Pt solute at the Σ13 (510)/[001] symmetrical tilt grain boundary of bcc Mo, solute swapped for a Mo atom 1.3 Å from the plane of the boundary, one per 0.76 nm² of boundary area by r2SCAN (remark: this method missed its lab check) → segregation energy from a substitutional site in bulk Mo (negative if bound) -0.99 eV